Simulation summary

Mg$_2$STe (P$\bar{4}$m2) by AM05 -> enthalpy of mixing ΔH$_{mix}$ from the F$\bar{4}$3m end members MgTe and MgS 48.71 meV atom⁻¹